First-principles data

Compound & Symmetry & Case & Theory & Remark & Result \\
\hline
pyrochlore Sc2Si2O7 & Fd-3m & Ni on Sc's site & r²SCAN with HSE06 band edges & - & E(2-/3-) - E$_{VBM}$ 5.63 eV; E$_{CBM}$ - E(2-/3-) 0.04 eV \\
SiAs4Se8 & F-43m & Si on As's site & HSE & - & E(+/0) - E$_{VBM}$ 0.65 eV; E$_{CBM}$ - E(+/0) 0.38 eV; E(0/-) - E$_{VBM}$ 0.81 eV; E$_{CBM}$ - E(0/-) 0.22 eV \\
hexagonal TiBaO$_{3}$ & P6$_{3}$/mmc & point defect Ta$_{\mathrm{Ti}}$, 2a site at (0, 0, 0) & r²SCAN with HSE06 band edges & further charges may be stable; The perfect crystal gains by a distortion that a defect or a carrier set off in another calculation, so it is probably unstable at 0 K, and these numbers are for the undistorted form & E(+/0) - E$_{VBM}$ 3.31 eV \\
glassy In–O (40 at.% In and 60 at.% O) & - & point defect P$_{\mathrm{In}}$, averaged over sites & r²SCAN & the same calculation in HSE06 failed its lab check; a learned potential made the glass; only 1 of 6 sites gave a value & E(2+/0) - E$_{VBM}$ 1.77 eV \\
Ba2NdSbO6 & R-3 & W on Sb's site & r²SCAN with HSE06 band edges & further charges may be stable; 4f levels left out & E(+/0) - E$_{VBM}$ 4.21 eV; E$_{CBM}$ - E(+/0) 1.51 eV \\
α-TiNI & - & point defect Te$_{\mathrm{I}}$ & r²SCAN+rVV10 with HSE06 band edges & - & E(3+/2+) - E$_{VBM}$ 0.04 eV \\
amorphous La2Si2O7 & - & Ni on Si's site, mean over sites & r²SCAN & the same calculation in HSE06 failed its lab check; a learned potential made the glass & E(-/2-) - E$_{VBM}$ 1.92 eV; E(2-/3-) - E$_{VBM}$ 3.55 eV \\
stannite-type Cu2ZnGeS4 & - & terbium atom occupying a copper lattice site & HSE & further charges may be stable; 4f levels left out & E(2+/0) - E$_{VBM}$ 0.94 eV; E$_{CBM}$ - E(2+/0) 0.70 eV \\
Cu$_{3}$KTe$_{2}$ & C2/m & point defect H$_{\mathrm{i}}$ & DD-RSH-CAM & - & E(0/-) - E$_{VBM}$ 0.39 eV; E$_{CBM}$ - E(0/-) 1.44 eV \\
Th$_{2}$O$_{9}$P$_{2}$ & Cmce & point defect Gd$_{\mathrm{Th}}$ & r²SCAN with HSE06 band edges & 4f levels left out & E(0/-) - E$_{VBM}$ 1.42 eV; E$_{CBM}$ - E(0/-) 5.53 eV \\
orthorhombic SnSe & Pnma & point defect V$_{\mathrm{Se}}$ & DD-RSH-CAM & further charges may be stable & E(2+/0) - E$_{VBM}$ 0.60 eV; E$_{CBM}$ - E(2+/0) 0.37 eV \\
Sr$_{2}$Sb$_{2}$O$_{2}$Se$_{3}$ & C2/m & point defect Te$_{\mathrm{Sb}}$ & DD-RSH-CAM & By its imaginary polar vibration the perfect crystal would distort at 0 K, and these numbers are for the undistorted form & E(+/-) - E$_{VBM}$ 0.46 eV; E$_{CBM}$ - E(+/-) 0.77 eV \\
α-YSF & P4/nmm & point defect V$_{\mathrm{S}}$ & DD-RSH-CAM & further charges may be stable & E(2+/+) - E$_{VBM}$ 2.48 eV; E$_{CBM}$ - E(2+/+) 0.29 eV \\
GaSb & - & point defect H$_{\mathrm{i}}$ & HSE & - & E(+/-) - E$_{VBM}$ 0.51 eV; E$_{CBM}$ - E(+/-) 0.36 eV \\
β-TeO$_{3}$ & - & point defect C$_{\mathrm{O}}$ & r²SCAN with HSE06 band edges & - & E(2+/0) - E$_{VBM}$ 2.60 eV; E$_{CBM}$ - E(2+/0) 0.33 eV \\
AlIn$_{2}$As$_{3}$ & I$\bar{4}$m2 & point defect H$_{\mathrm{i}}$ & HSE & - & E(+/-) - E$_{VBM}$ 0.83 eV; E$_{CBM}$ - E(+/-) 0.29 eV \\
α-LaB$_{3}$O$_{6}$ & - & point defect B$_{\mathrm{i}}$ & HSE & further charges may be stable & E(3+/+) - E$_{VBM}$ 3.31 eV; E$_{CBM}$ - E(3+/+) 4.08 eV; E(+/-) - E$_{VBM}$ 4.34 eV; E$_{CBM}$ - E(+/-) 3.05 eV; E(-/2-) - E$_{VBM}$ 6.06 eV; E$_{CBM}$ - E(-/2-) 1.33 eV \\
stannite Cu2HgGeS4 & I-42m & Cr on Cu's site & HSE & - & E(+/0) - E$_{VBM}$ 0.86 eV; E$_{CBM}$ - E(+/0) 0.22 eV \\
rhombohedral perovskite AlLaO$_{3}$ & - & Sr$_{\mathrm{La}}$–V$_{\mathrm{Al}}$ pair & HSE & the host may rearrange around Sr_La–v_Al(+1); a lower state of Sr_La–v_Al(+1) may be missing; the host may rearrange around Sr_La–v_Al(0); a level of Sr_La–v_Al may be missing & E(+/0) - E$_{VBM}$ 0.75 eV; E$_{CBM}$ - E(+/0) 4.72 eV \\
RuPSe & P21/c & Br on Se's site & DD-RSH-CAM & - & E(+/0) - E$_{VBM}$ 0.17 eV; E$_{CBM}$ - E(+/0) 0.46 eV; E(0/-) - E$_{VBM}$ 0.44 eV; E$_{CBM}$ - E(0/-) 0.19 eV \\
hexagonal La$_{2}$O$_{3}$ & P$\bar{3}$m1 & point defect W$_{\mathrm{La}}$ & r²SCAN with HSE06 band edges & further charges may be stable & E(-/2-) - E$_{VBM}$ 4.42 eV; E$_{CBM}$ - E(-/2-) 0.87 eV; E(2-/3-) - E$_{VBM}$ 4.52 eV; E$_{CBM}$ - E(2-/3-) 0.77 eV \\
Ga$_{5}$Sc$_{3}$O$_{12}$ & Ia$\bar{3}$d & point defect V$_{\mathrm{O}}$ & r²SCAN with HSE06 band edges & further charges may be stable & E(2+/0) - E$_{VBM}$ 3.23 eV; E$_{CBM}$ - E(2+/0) 2.21 eV \\
SrNH & Pnma & H vacancy & HSE & further charges may be stable & E(3+/2+) - E$_{VBM}$ 1.09 eV; E$_{CBM}$ - E(3+/2+) 2.08 eV; E(2+/-) - E$_{VBM}$ 1.23 eV; E$_{CBM}$ - E(2+/-) 1.94 eV \\
TiMgCu$_{2}$S$_{4}$ & I$\bar{4}$2m & point defect Al$_{\mathrm{Mg}}$ & r²SCAN with HSE06 band edges & further charges may be stable & E(0/-) - E$_{VBM}$ 1.83 eV; E$_{CBM}$ - E(0/-) 0.12 eV \\